First-principles data

r²SCAN+rVV10 run on polar tetragonal (P4mm) PbTiO3(001) slab between the (001) faces of two short-circuited platinum electrodes, 17 cation planes thick, ending in PbO, at -1% biaxial strain, fcc Pt strained to fit the film, abrupt single-domain model, at the interface that the polarization points away from (remark: not checked against measurements) finished: areal density of contacts from the film's O to the electrode's Pt = 6.8 per nm², shortest length of contacts from the film's O to the electrode's Pt = 1.98 Å, mean length of contacts from the film's O to the electrode's Pt = 1.98 Å, areal density of contacts from the film's Pb to the electrode's Pt = 6.8 per nm², shortest length of contacts from the film's Pb to the electrode's Pt = 2.77 Å, mean length of contacts from the film's Pb to the electrode's Pt = 2.77 Å